Calculated properties

Formula; Space group; System; Method; Remark; Result; experiment
Hg₃SSeTe; Imm2, #44; -; GGA-PBE; -; atomic volume 25.1 Å³ per atom; -
cubic BaO₃Zr; -; biaxially strained by -1.5% in the (001) plane; LDA; -; computed minimum direct energy gap 3.256 eV; unstrained BaO3Zr (cubic perovskite, Pm-3m): smallest direct gap = 5.3 eV (Gamma-Gamma)
Pd6AlBi; P4/mmm; -0.5% uniaxial strain along [001]; PET-MAD-S 1.6 (machine-learned potential); -; atomic volume 15.9 Å³ per atom; -
scandium indium nitride Sc₆InN₇; R-3m, #166; -; PET-OMAD-S (machine-learned potential); -; atomic volume 11.3 Å³ per atom; -
niobium tantalum phosphide NbTaP₂; P-6m2, #187; -; GGA-PBE; -; computed E_g 0.00 eV; -
magnesium cobalt oxide MgCoO₂; Pmn2₁, #31; -; MACE-MPA-0 (machine-learned potential); not the ground state; atomic volume 12.3 Å³ per atom; -
indium gallium aluminum arsenide InGaAlAs₃; P3m1, #156; -; PBE0; -; computed minimum direct energy gap 1.664 eV; -
tungsten molybdenum oxide WMoO₄; Cm, #8; at a pressure of 1 GPa; r2SCAN+rVV10; -; directionally averaged hole effective mass (harmonic mean) 0.469 m_e; -
tin tungsten sulfide SnWS₅; C2, #5; -; GGA-PBEsol; -; atomic volume 32.4 Å³ per atom; -
NaHF2; R-3m; -; GGA-PBEsol; -; "lowest zone-centre optic mode frequency (negative when imaginary) 157.0 1/cm; mean high-frequency relative permittivity 1.728"; -
As₂GaSb; R3m, #160; -; GGA-PBE; -; "ρ 4.711 g cm⁻³; mean nearest-neighbour distance 2.569 Å; lattice parameter a 4.018 Å; unit-cell parameter c 25.81 Å; ⟨d_NN⟩ (Sb site, 4-fold coordination) 2.988 Å"; -
hieratite (F₆K₂Si); -; -; r2SCAN+D3(BJ); -; electron effective mass m* 0.58 m_e; -
strontium magnesium oxide SrMgO₂; R-3m, #166; -; HSE06@PBE; -; computed E_g 5.42 eV; -
manganese nickel tungsten oxide Mn₂Ni₂W₂O₉; P-3c1, #165; -; r²SCAN; -; largest local magnetic moment (spin contribution) 4.490 μ_B; -
beta-N₄Si₃; -; starting from the P63 structure; HSE06; -; computed E_g 5.71 eV; N4Si3 (amorphous): band gap = 5.0 eV (stoichiometric)
GeN₄Si₂; P2₁/m, #11; -; PBE+D3(BJ); -; directionally averaged hole effective mass (harmonic mean) 1.102 m_e; -